crystal  symmetry  functional  E$_{f}$ [eV per atom]  measured
germanium monoxide  P2$_{1}$/c  vdW-DF3-opt2  -1.32  GeO (phase not stated): formation enthalpy = -255.2 kJ/mol (298 K)